Computed values

the reaction RhH(CO)4* → RhH(CO)3* + CO* on Rh(111) precovered with 9.9 H per nm², 1.01 nm² cell; harmonic transition-state theory on RPBE//rev-vdW-DF2 (remark: an adsorbed state may be short-lived; it may split as it lands; may be too fast, as any rise to the separated fragments isn't counted); log10 of the forward rate constant in s⁻¹ at 200 °C 12.5; log10 of the forward rate constant in s⁻¹ at 300 °C 12.5; log10 of the forward rate constant in s⁻¹ at 400 °C 12.5
reaction Ir(CH2CHCHCH2)(Cp)* → Ir(Cp)* + CH2CHCHCH2* on Ir(111) precovered with 5.6 NH per nm², A = 1.61 nm²; harmonic transition-state theory on rev-vdW-DF2 (remark: this method missed its lab check on clean surfaces' barriers; the layer rearranges into a lower form than its reference; the layer has a lower arrangement that the search missed; counts from the reactant's rearranged layer; the top may be too high, as its layer is in a higher form than the reactant's; the search may have missed a lower arrangement of the layer; DFT didn't follow the whole path; may be too fast, as any rise to the separated fragments isn't counted); log10 of the forward rate constant in s⁻¹ at 200 °C -10.6; log10 of the forward rate constant in s⁻¹ at 300 °C -6.3; log10 of the forward rate constant in s⁻¹ at 400 °C -3.3
dissociation of adsorbed MoI4 into adsorbed MoI3 and I on NH-precovered Mo(110) (10.7 NH per nm²), A = 1.12 nm²; harmonic transition-state theory on RPBE//rev-vdW-DF2 (remark: the layer rearranges into a higher form than its reference, and a lower one may exist; the barrier may be far too high, as the path may not begin at the reactant's lowest pose; may be too fast, as any rise to the separated fragments isn't counted); log10 of the forward rate constant in s⁻¹ at 200 °C 10.8; log10 of the forward rate constant in s⁻¹ at 300 °C 11.1; log10 of the forward rate constant in s⁻¹ at 400 °C 11.4
the reaction Ru(Me-amd)2(CO)2* → Ru(CH3NC(CH3)NCH2)(Me-amd)(CO)2* + H* on Ru(10-15) precovered with 5.9 O per nm², 1.69 nm² cell, Me-amd: N,N'-dimethylacetamidinate; harmonic transition-state theory on r²SCAN+rVV10//rev-vdW-DF2 (remark: the same calculation in rev-vdW-DF2 missed its lab check on clean surfaces' barriers; the layer rearranges into a higher form than its reference, and a lower one may exist; the search may have missed a lower arrangement of the layer; may be too fast, as any rise to the separated fragments isn't counted); log10 of the forward rate constant in s⁻¹ at 200 °C 0.9; log10 of the forward rate constant in s⁻¹ at 300 °C 3.0; log10 of the forward rate constant in s⁻¹ at 400 °C 4.5; log10(sr) at 300 °C, with sr the reactive sticking coefficient without blocking by the layer 0.0